- gas-phase formation of Hf(OOH)I3 and HI from HfI4 and H2O2 by protonolysis: transition-state theory with Eckart tunneling on PBE0-D3(BJ)//ωB97X-D3(BJ) (remark: the same calculation in ωB97M-V missed its lab check on rates) common logarithm of the high-pressure limiting rate coefficient in cm³ molecule⁻¹ s⁻¹ at 100 °C -14.9, common logarithm of the high-pressure limiting rate coefficient in cm³ molecule⁻¹ s⁻¹ at 200 °C -14.7, common logarithm of the high-pressure limiting rate coefficient in cm³ molecule⁻¹ s⁻¹ at 300 °C -14.5, common logarithm of the high-pressure limiting rate coefficient in cm³ molecule⁻¹ s⁻¹ at 400 °C -14.4
- gas-phase formation of BCl(OCH3)2 and HCl from BCl2OCH3 and CH3OH by protonolysis: transition-state theory with Eckart tunneling on ωB97M-V//ωB97X-D3(BJ) (remark: this method missed its lab check on rates) common logarithm of the high-pressure limiting rate coefficient in cm³ molecule⁻¹ s⁻¹ at 100 °C -17.9, common logarithm of the high-pressure limiting rate coefficient in cm³ molecule⁻¹ s⁻¹ at 200 °C -17.2, common logarithm of the high-pressure limiting rate coefficient in cm³ molecule⁻¹ s⁻¹ at 300 °C -16.7, common logarithm of the high-pressure limiting rate coefficient in cm³ molecule⁻¹ s⁻¹ at 400 °C -16.4
- the gas-phase protolysis MoF5 + HCOOH → Mo(HCOO)F4 + HF: transition-state theory with Eckart tunneling on PW6B95-D3(BJ)//ωB97X-D3(BJ) (remark: the same calculation in ωB97M-V missed its lab check on rates; a lower saddle may exist; overstated, as the saddle lies below the reactants) common logarithm of the high-pressure limiting rate coefficient in cm³ molecule⁻¹ s⁻¹ at 100 °C -14.0, common logarithm of the high-pressure limiting rate coefficient in cm³ molecule⁻¹ s⁻¹ at 200 °C -14.1, common logarithm of the high-pressure limiting rate coefficient in cm³ molecule⁻¹ s⁻¹ at 300 °C -14.1, common logarithm of the high-pressure limiting rate coefficient in cm³ molecule⁻¹ s⁻¹ at 400 °C -14.1
- vapor-phase ligand metathesis of SiHCl2CH3 with Al(CH3)3 giving SiCl2(CH3)2 and AlH(CH3)2: transition-state theory with Eckart tunneling on CCSD(T)//ωB97X-D3(BJ) (remark: not checked against measurements) common logarithm of the high-pressure limiting rate coefficient in cm³ molecule⁻¹ s⁻¹ at 100 °C -28.7, common logarithm of the high-pressure limiting rate coefficient in cm³ molecule⁻¹ s⁻¹ at 200 °C -25.9, common logarithm of the high-pressure limiting rate coefficient in cm³ molecule⁻¹ s⁻¹ at 300 °C -24.1, common logarithm of the high-pressure limiting rate coefficient in cm³ molecule⁻¹ s⁻¹ at 400 °C -22.8
- gas-phase abstraction Rh(MeCp)(chd) + NH2 → Rh(cyclo[CH2CHCHCHCHCH])(MeCp) + NH3, chd: 1,3-cyclohexadiene: transition-state theory with Eckart tunneling on r2SCAN-D4//ωB97X-D3(BJ) (remark: not checked against measurements; overstated, as the saddle lies below the reactants) common logarithm of the high-pressure limiting rate coefficient in cm³ molecule⁻¹ s⁻¹ at 100 °C -12.6, common logarithm of the high-pressure limiting rate coefficient in cm³ molecule⁻¹ s⁻¹ at 200 °C -12.7, common logarithm of the high-pressure limiting rate coefficient in cm³ molecule⁻¹ s⁻¹ at 300 °C -12.7, common logarithm of the high-pressure limiting rate coefficient in cm³ molecule⁻¹ s⁻¹ at 400 °C -12.7
- IrCl3 + (CH3)3CNH2 → Ir((CH3)3CNH)Cl2 + HCl (protonolysis, gas phase): transition-state theory with Eckart tunneling on ωB97M-V//ωB97X-D3(BJ) (remark: this method missed its lab check on rates; needs a change of spin, so may be far slower; overstated, as the saddle lies below the reactants; the pair may be trapped as a complex; strong spin-orbit coupling is left out) log10 of the HPL rate coefficient (cm³ molecule⁻¹ s⁻¹) on the triplet PES at 100 °C -13.2, log10 of the HPL rate coefficient (cm³ molecule⁻¹ s⁻¹) on the triplet PES at 200 °C -13.6, log10 of the HPL rate coefficient (cm³ molecule⁻¹ s⁻¹) on the triplet PES at 300 °C -13.9, log10 of the HPL rate coefficient (cm³ molecule⁻¹ s⁻¹) on the triplet PES at 400 °C -14.0
- the gas-phase abstraction Co(tmeda)Cl2 + NH2 → Co(CH3N(CH2)CH2CH2N(CH3)CH3)Cl2 + NH3, tmeda: tetramethylethylenediamine: transition-state theory with Eckart tunneling on ωB97M-V//ωB97X-D3(BJ) (remark: not checked against measurements) common logarithm of the high-pressure limiting rate coefficient in cm³ molecule⁻¹ s⁻¹ at 100 °C -23.2, common logarithm of the high-pressure limiting rate coefficient in cm³ molecule⁻¹ s⁻¹ at 200 °C -21.8, common logarithm of the high-pressure limiting rate coefficient in cm³ molecule⁻¹ s⁻¹ at 300 °C -20.7, common logarithm of the high-pressure limiting rate coefficient in cm³ molecule⁻¹ s⁻¹ at 400 °C -19.9
- gas-phase abstraction Pt(CH3)3Cp + O → Pt(CH2)(CH3)2Cp + OH: transition-state theory with Eckart tunneling on ωB97M-V//ωB97X-D3(BJ) (remark: not checked against measurements) common logarithm of the high-pressure limiting rate coefficient in cm³ molecule⁻¹ s⁻¹ at 100 °C -12.6, common logarithm of the high-pressure limiting rate coefficient in cm³ molecule⁻¹ s⁻¹ at 200 °C -12.5, common logarithm of the high-pressure limiting rate coefficient in cm³ molecule⁻¹ s⁻¹ at 300 °C -12.4, common logarithm of the high-pressure limiting rate coefficient in cm³ molecule⁻¹ s⁻¹ at 400 °C -12.3
- gas-phase oxidative addition of NH3 at Ir(hfac)(CO)2 to form IrH(hfac)(NH2)(CO)2, hfac: hexafluoroacetylacetonate: transition-state theory with Eckart tunneling on r2SCAN-D4//ωB97X-D3(BJ) (remark: the same calculation in ωB97M-V missed its lab check on rates; may be far slower at low pressure) common logarithm of the high-pressure limiting rate coefficient in cm³ molecule⁻¹ s⁻¹ at 100 °C -29.9, common logarithm of the high-pressure limiting rate coefficient in cm³ molecule⁻¹ s⁻¹ at 200 °C -26.4, common logarithm of the high-pressure limiting rate coefficient in cm³ molecule⁻¹ s⁻¹ at 300 °C -24.0, common logarithm of the high-pressure limiting rate coefficient in cm³ molecule⁻¹ s⁻¹ at 400 °C -22.3
- gas-phase protolysis of the molybdenum complex Mo(N(CH3)2)4 by N2H4 to give Mo(N(CH3)2)3(NH2NH) + HN(CH3)2: transition-state theory with Eckart tunneling on PW6B95-D3(BJ)//ωB97X-D3(BJ) (remark: the same calculation in ωB97M-V missed its lab check on rates) common logarithm of the high-pressure limiting rate coefficient in cm³ molecule⁻¹ s⁻¹ at 100 °C -21.6, common logarithm of the high-pressure limiting rate coefficient in cm³ molecule⁻¹ s⁻¹ at 200 °C -20.2, common logarithm of the high-pressure limiting rate coefficient in cm³ molecule⁻¹ s⁻¹ at 300 °C -19.2, common logarithm of the high-pressure limiting rate coefficient in cm³ molecule⁻¹ s⁻¹ at 400 °C -18.4
- gas-phase abstraction Mo((CH3)3CN)2Cl2 + OH → Mo(CH3C(CH2)(CH3)N)((CH3)3CN)Cl2 + H2O: transition-state theory with Eckart tunneling on ωB97M-V//ωB97X-D3(BJ) (remark: not checked against measurements) common logarithm of the high-pressure limiting rate coefficient in cm³ molecule⁻¹ s⁻¹ at 100 °C -12.7, common logarithm of the high-pressure limiting rate coefficient in cm³ molecule⁻¹ s⁻¹ at 200 °C -12.8, common logarithm of the high-pressure limiting rate coefficient in cm³ molecule⁻¹ s⁻¹ at 300 °C -12.8, common logarithm of the high-pressure limiting rate coefficient in cm³ molecule⁻¹ s⁻¹ at 400 °C -12.8
- the gas-phase protolysis SiH(CH3)(NH2)2 + NH3 → SiH(NH2)3 + CH4: transition-state theory with Eckart tunneling on CCSD(T)//ωB97X-D3(BJ) (remark: the same calculation in ωB97M-V missed its lab check on rates) common logarithm of the high-pressure limiting rate coefficient in cm³ molecule⁻¹ s⁻¹ at 100 °C -38.5, common logarithm of the high-pressure limiting rate coefficient in cm³ molecule⁻¹ s⁻¹ at 200 °C -33.6, common logarithm of the high-pressure limiting rate coefficient in cm³ molecule⁻¹ s⁻¹ at 300 °C -30.3, common logarithm of the high-pressure limiting rate coefficient in cm³ molecule⁻¹ s⁻¹ at 400 °C -27.9